| compound | system | method | remark | result |
|---|---|---|---|---|
| the aqueous reaction H3PO4 + InCl2(PH2)(H2O) → P(O)(OH)2(OInCl2(H2O)) + PH3 | undissociated molecules at 1 mol/L in pure water, no explicit solvent | LC-ωPBE-D3(BJ)/SMD//B3LYP-D4 | checked against only a few measurements | Gibbs energy of reaction at 25 °C -14.6 kJ/mol |
| H<sub>2</sub>O<sub>2</sub> + Si(OH)<sub>3</sub>(SiH<sub>3</sub>) → Si(OH)<sub>3</sub>(OOH) + SiH<sub>4</sub> (in water) | undissociated species, c = 1 mol/L, pure H2O as implicit solvent only | DLPNO-CCSD(T)/CBS//B3LYP-D4 plus ωB97M-V/SMD solvation | checked against only a few measurements | Gibbs energy of reaction at 25 °C -103.0 kJ/mol |
| reaction HF + [BF(OH)<sub>3</sub>]⁻ = H<sub>2</sub>O + [BF<sub>2</sub>(OH)<sub>2</sub>]⁻ (aqueous, as written) | undissociated species, c = 1 mol/L, pure H2O as implicit solvent only | ωB97M-V/SMD//B3LYP-D4 | ωB97M-V favors borates' fluorination far too much, to judge by measurements; the continuum hydrates HF too weakly | Gibbs energy of reaction at 25 °C -54.4 kJ/mol; electronic energy of reaction -61.6 kJ/mol |
| the aqueous reaction SiF(OSiH3)3 + H2O2 → SiF(OOH)(OSiH3)2 + SiH3(OH) | undissociated molecules at 1 mol/L in pure water, no explicit solvent | r2SCAN-D4/SMD//B3LYP-D4 | checked against only a few measurements | Gibbs energy of reaction at 25 °C 32.2 kJ/mol |
| formation of P(O)(OH)<sub>2</sub>(OAl(OH)<sub>2</sub>(H<sub>2</sub>O)) and Si(OH)<sub>4</sub> from H<sub>3</sub>PO<sub>4</sub> and Si(OH)<sub>3</sub>(OAl(OH)<sub>2</sub>(H<sub>2</sub>O)) in water | undissociated species, c = 1 mol/L, pure H2O as implicit solvent only | r2SCAN-D4/SMD//B3LYP-D4 | checked against only a few measurements | Gibbs energy of reaction at 25 °C -21.8 kJ/mol |
| H<sub>2</sub>O + Ge(GeH<sub>3</sub>)<sub>3</sub>(OGeH<sub>3</sub>) → GeH<sub>3</sub>(OH) + Ge(OH)(GeH<sub>3</sub>)<sub>3</sub> (in water) | undissociated species, c = 1 mol/L, pure H2O as implicit solvent only | ωB97M-V/C-PCM//B3LYP-D4 | checked against only a few measurements | Gibbs energy of reaction at 25 °C -2.6 kJ/mol |
| aqueous process that converts HCl + In(OH)<sub>2</sub>(OGa(OH)<sub>2</sub>(H<sub>2</sub>O))(H<sub>2</sub>O) to GaCl(OH)<sub>2</sub>(H<sub>2</sub>O) + In(OH)<sub>3</sub>(H<sub>2</sub>O) | undissociated species, c = 1 mol/L, pure H2O as implicit solvent only | ωB97M-V/C-PCM//B3LYP-D4 | checked against only a few measurements | Gibbs energy of reaction at 25 °C -20.1 kJ/mol |
| H<sub>2</sub>O + SiCl(OSiH<sub>3</sub>)<sub>3</sub> → SiH<sub>3</sub>(OH) + SiCl(OH)(OSiH<sub>3</sub>)<sub>2</sub> (in water) | undissociated species, c = 1 mol/L, pure H2O as implicit solvent only | ωB97M-V/C-PCM//B3LYP-D4 | checked against only a few measurements | Gibbs energy of reaction at 25 °C 8.2 kJ/mol |
| HF + SiH<sub>3</sub>Cl → HCl + SiH<sub>3</sub>F (in water) | undissociated species, c = 1 mol/L, pure H2O as implicit solvent only | ωB97M-V/C-PCM//B3LYP-D4 | checked against only a few measurements | Gibbs energy of reaction at 25 °C -30.1 kJ/mol |
| CH<sub>3</sub>C(O)OOH + SiH(GeH<sub>3</sub>)(SiH<sub>3</sub>)<sub>2</sub> → CH<sub>3</sub>COOH + Si(OH)(GeH<sub>3</sub>)(SiH<sub>3</sub>)<sub>2</sub> (in water) | undissociated species, c = 1 mol/L, pure H2O as implicit solvent only | LC-ωPBE-D3(BJ)/SMD//B3LYP-D4 | checked against only a few measurements | Gibbs energy of reaction at 25 °C -397.9 kJ/mol |
| NH<sub>3</sub> + SiF(OH)<sub>2</sub>(OSiH<sub>3</sub>) → SiF(OH)<sub>2</sub>(NH<sub>2</sub>) + SiH<sub>3</sub>(OH) (in water) | undissociated species, c = 1 mol/L, pure H2O as implicit solvent only | PBE0-D3(BJ)/SMD//B3LYP-D4 | checked against only a few measurements | Gibbs energy of reaction at 25 °C 42.1 kJ/mol |
| conversion of Sn(OH)<sub>2</sub>(CH<sub>3</sub>)(OSn(OH)<sub>2</sub>(CH<sub>3</sub>)) and H<sub>2</sub>O into 2 Sn(OH)<sub>3</sub>(CH<sub>3</sub>) in water | undissociated species, c = 1 mol/L, pure H2O as implicit solvent only | ωB97M-V/SMD//B3LYP-D4 | checked against only a few measurements | Gibbs energy of reaction at 25 °C -11.7 kJ/mol; electronic energy of reaction 26.2 kJ/mol |
| aqueous reaction H3PO4 + H6N2O2Si2 (SMILES O[Si]1(O)N[SiH2]N1) → Si(OH)2(NHSiH2NH2)(OP(O)(OH)2) | undissociated species, c = 1 mol/L, pure H2O as implicit solvent only | LC-ωPBE-D3(BJ)/SMD//B3LYP-D4 | checked against only a few measurements | Gibbs energy of reaction at 25 °C -126.0 kJ/mol |
| HF + GeH<sub>4</sub> → GeH<sub>3</sub>F + H<sub>2</sub> (in water) | undissociated species, c = 1 mol/L, pure H2O as implicit solvent only | PBE0-D3(BJ)/SMD//B3LYP-D4 | checked against only a few measurements; the continuum hydrates HF too weakly | Gibbs energy of reaction at 25 °C -22.2 kJ/mol |
| aqueous reaction H2O2 + H16Si10 (SMILES [SiH2]1[SiH]2[SiH2][SiH]3[SiH2][SiH]1[SiH2][SiH]([SiH2]2)[SiH2]3) → H2O + H16OSi10 (SMILES O[SiH]1[SiH]2[SiH2][SiH]3[SiH2][SiH]([SiH2]2)[SiH2][SiH]1[SiH2]3) | undissociated species, c = 1 mol/L, pure H2O as implicit solvent only | LC-ωPBE-D3(BJ)/SMD//B3LYP-D4 | checked against only a few measurements | Gibbs energy of reaction at 25 °C -402.0 kJ/mol |
| CH<sub>3</sub>C(O)OOH + SiH(GeH<sub>3</sub>)(SiH<sub>3</sub>)<sub>2</sub> → CH<sub>3</sub>COOH + SiH(GeH<sub>3</sub>)(SiH<sub>3</sub>)(OSiH<sub>3</sub>) (in water) | undissociated species, c = 1 mol/L, pure H2O as implicit solvent only | LC-ωPBE-D3(BJ)/SMD//B3LYP-D4 | checked against only a few measurements | Gibbs energy of reaction at 25 °C -473.2 kJ/mol |